Task: estimate the PBEsol result for the (11-20) surface plane of Ti2Co2NiSi4 (space group P3m1, trigonal) (film thickness 7.5 Å).
Answer: surface energy 2.00 J m⁻²

Q: What does Stillinger-Weber (force field) give for the (010) surface of Cd3Zn2S2Se3 (space group Cm) (8.3 Å film)?
A: The surface energy is 0.89 J m⁻².

Task: estimate the PBE result for the (010) surface plane of LuTaO4 (space group Pc, monoclinic) (film thickness 10.2 Å).
Answer: surface energy 0.65 J m⁻²

Task: estimate the LDA result for the (100) surface plane of YPt2Si2 (space group P4/nmm, tetragonal) (film thickness 8.4 Å) (remark: doubtful: it includes the strain energy of another functional's geometry).
Answer: surface energy 1.62 J m⁻²

Task: estimate the PBEsol result for the (010) surface plane of wolframite-type ScTaO4 (film thickness 17.0 Å).
Answer: surface energy 0.94 J m⁻²

Q: What does PET-MAD-S 1.6 (machine-learned potential) give for the (100) surface plane of h-TiAl2 (film thickness 3.9 Å)?
A: The surface energy is 1.83 J m⁻².

Task: estimate the PBE result for the (11-20) surface plane of nickeline (NiAs) (film thickness 5.5 Å).
Answer: surface energy 1.00 J m⁻²

Task: estimate the LDA result for the (010) surface plane of YScN2 (space group C2/m, monoclinic) (film thickness 5.0 Å) (remark: doubtful: it includes the strain energy of another functional's geometry).
Answer: surface energy 3.03 J m⁻²

Q: What does SevenNet-0+D3(BJ) (machine-learned potential) give for the (100) surface plane of tetragonal GeO2 (film thickness 4.4 Å)?
A: The surface energy is 1.09 J m⁻².

Q: What does PET-OMat-S (machine-learned potential) give for the (110) surface of Fe5Co2 (space group C2/m) (11.5 Å film)?
A: The surface energy is 2.64 J m⁻².

Q: What does MACE-MPA-0 (machine-learned potential) give for the (010) surface of WMo2 (space group Fmmm) (11.1 Å film)?
A: The surface energy is 2.94 J m⁻².

Task: estimate the PBE+D3(BJ) result for the (100) surface of InGa2As3 (space group Imm2) (10.2 Å film) (remark: doubtful: it includes the strain energy of another functional's geometry).
Answer: surface energy 0.74 J m⁻²

Q: What does PET-OMAD-S+D3(BJ) (machine-learned potential) give for the (11-20) surface plane of In4AlP3As2 (space group R3m, rhombohedral) (film thickness 4.2 Å)?
A: The surface energy is 0.81 J m⁻².

Task: estimate the CHGNet 0.3.0 (machine-learned potential) result for the (100) surface of TiNbO4 (space group Cmmm) (6.6 Å film).
Answer: surface energy 0.43 J m⁻²

Task: estimate the PBEsol result for the (100) surface of Cd2SeTe (space group Pmn21) (4.4 Å film).
Answer: surface energy 0.23 J m⁻²

Q: What does PBE+D3 give for the (010) surface plane of Li2ZnGeO4 (space group C2/m, monoclinic) (film thickness 4.4 Å) (remark: doubtful: it includes the strain energy of another functional's geometry)?
A: The surface energy is 1.80 J m⁻².